DFT results

r²SCAN+rVV10+SOC predicts that a (110) slab of Sc$_3$Au$_2$Cu (space group P4/mmm, #123) (9.4 Å thick) (remark: doubtful: it includes the strain energy of another functional's geometry) has a surface energy of 1.48 J/m². PBEsol predicts that ZrTiNb$_2$Si$_8$ (space group C222, #21) has an energy of formation of -0.66 eV per atom. HSE06 gives the neutral arsenic vacancy ($\mathrm{V_{As}}$) (site 2 of 3) in In$_4$Ga$_2$As$_5$Sb (space group P2, #3) (24-atom host supercell, chemical potentials taken from the elemental phases) (remark: doubtful: it includes the strain energy of another functional's geometry) a defect formation energy of 3.00 eV. HSE06 predicts that a (100) slab of Sc$_4$AsTe$_3$ (space group I4/mmm, #139) (5.7 Å thick) (remark: doubtful: it includes the strain energy of another functional's geometry) has a surface energy of 0.33 J/m². PBEsol gives a (100) slab of BaPdSn$_3$ (space group I4mm, #107) (9.8 Å thick) a work function of 3.82 eV. r2SCAN predicts that the (100) surface of Cs2AsF5 (space group I4mm) (13.2 Å film) has an electron affinity of 1.22 eV. HSE06 gives lithium on the platinum site ($\mathrm{Li_{Pt}}$) in 1T-PtSe$_2$ (substitution level 1/9) (remark: doubtful: it includes the strain energy of another functional's geometry) a substitution energy of 1.25 eV. PET-OMat-S (machine-learned potential) gives a neutral H interstitial in RbMnP (space group P4/nmm) (24-atom cell, from the pure elements) a defect formation energy of -0.01 eV.